Crystal & Space group & Case & Method & Remark & Surface formation energy [J/m^2] & experiment \\
\hline
TiMnCo intermetallic & #63 & (113) face & r2SCAN & - & 2.4 & - \\
LuZrGa4 intermetallic & #119 & (116) face & r2SCAN & perhaps lowered by a distortion & 1.2 & - \\
Sc2NiGe6 & C2/m & (001) surface, no spin & r2SCAN+rVV10 & - & 1.3 & - \\
Th2HgTe & Fm-3m & (331) surface & r2SCAN+rVV10 & perhaps lowered by a distortion & 1.0 & - \\
Bi8Ge3O18(100) & #9 & - & r2SCAN & - & 0.4 & - \\
Hf2V3Re intermetallic & #194 & (21-30) face & r2SCAN & - & 2.7 & - \\
strontium lanthanum iridium oxide (SrLa2IrO6) & #14 & (112) face & r2SCAN & - & 1.0 & - \\
Nb4CoGa & P4/mcc & (332) surface, no spin & r2SCAN & - & 2.5 & - \\
α-Zr & P63/mmc & (10-13) surface & r2SCAN & - & 1.9 & Zr (α (hcp), P63/mmc): mean surface energy = 1.9 J/m² \\
KTiO2(OH)·H2O(110) & #1 & - & r2SCAN & - & 0.3 & - \\
copper magnesium nickel oxide (CuMg6Ni11O18) & #2 & (10-1) face & r2SCAN+U & - & 1.4 & - \\
Zr2W3Os intermetallic & #166 & (0001) face & r2SCAN & - & 3.1 & - \\
cesium tin tungsten oxide (Cs2Sn2W3O12) & #198 & (110) face & r2SCAN & - & 0.3 & - \\
Mg11InSe8S4(1-10) & #1 & - & r2SCAN & - & 0.5 & - \\
K3BiO & P1 & (001) surface & r2SCAN & may be polar & 0.2 & - \\
(CO2)(TeF6) & #10 & (011) face & r2SCAN+rVV10 & - & 0.1 & - \\